Simulation summary

- ordered Ba$_{0.875}$Sr$_{0.125}$TiO$_{3}$ (I4mm), barium vacancy (Vac$_{\mathrm{Ba}}$) diffusion, ion charge: 2, path: the easiest: r2SCAN on a learned potential's paths diffusion barrier 4.30 eV
- polar orthorhombic HfO$_{2}$, Au$_{\mathrm{i}}$ diffusion, charge state -1: r2SCAN (remark: In r2SCAN a form with the displaced host atom further from the guest, or the host further rearranged, lies up to 0.1 eV below the lowest compact form; this method missed its lab check) migration energy along the [0 0 1] direction 1.36 eV
- zinc blende GaAs, H$_{\mathrm{i}}$ diffusion, charge state +1: r2SCAN activation energy for 3D migration 0.67 eV
- aeschynite-type CaTa$_{2}$O$_{6}$, oxygen vacancy (Vac$_{\mathrm{O}}$) diffusion, ion charge: -2, path: the easiest: r2SCAN on a learned potential's paths diffusion barrier 0.96 eV
- Dy$_{2}$O$_{3}$ (Ia-3), dysprosium vacancy (Vac$_{\mathrm{Dy}}$) diffusion, ion charge: 3, path: the easiest: HSE06 on a learned potential's paths diffusion barrier 2.56 eV
- tetragonal SnO, F$_{\mathrm{i}}$ diffusion, charge state -1: HSE06 (remark: this method missed its lab check) diffusion barrier in the (0 0 1) plane 0.12 eV
- wurtzite BeO, W$_{\mathrm{i}}$ diffusion, charge state +2, unpaired electrons: 2: r2SCAN migration energy in the (0 0 1) plane 1.53 eV, upper bound on the 3D migration barrier 1.84 eV
- 4H-SiC, La$_{\mathrm{i}}$ diffusion, charge state +3: RPA+ on HSE06's orbitals (remark: this method missed its lab check) diffusion barrier in the (0 0 1) plane 2.61 eV
- monoclinic ZrO$_{2}$, vacancy-mediated magnesium diffusion on the zirconium sublattice, charge state -6: RPA+ on r2SCAN's orbitals (remark: The guest and the vacancy have formal charges of one sign, so they may repel, and be kept together only by the definition; this method missed its lab check) migration energy along the [0 0 1] direction 1.93 eV
- β-Ga$_{2}$O$_{3}$, Ca$_{\mathrm{i}}$ diffusion, charge state +2: r2SCAN (remark: this method missed its lab check) migration energy along the [0 1 0] direction 0.65 eV
- fluorite-type CaF$_{2}$, K$_{\mathrm{i}}$ diffusion, charge state +1: r2SCAN migration barrier for 3D diffusion 2.21 eV
- hexagonal BN, S$_{\mathrm{i}}$ diffusion, charge state -2: HSE06 (remark: this method missed its lab check) diffusion barrier in the (0 0 1) plane 1.07 eV